DFT results

[LDA] rutile TiO2 with 1 Sc for Ti and 1 Ta for Ti in 8 formula units, lowest arrangement found, stress-free, space group Cm, the ideal rutile cell's axes a ≤ b (remark: the same calculation in r2SCAN+rVV10 missed its lab check; functionals give different space groups; the cell is polar, so this may be a frozen ferroelectric's response; undoped rutile TiO2 comes out much too soft): soft-mode wavenumber along a = 49 cm^-1, frequency of the soft mode polarized along b = 49 cm^-1, soft TO mode frequency for E ∥ c = 103 cm^-1, proportion of the ionic dielectric response along a arising from the soft phonon = 0.28, proportion of the ionic dielectric response along b arising from the soft phonon = 0.28, c-axis soft-mode contribution normalized to the c-axis ionic dielectric constant = 0.33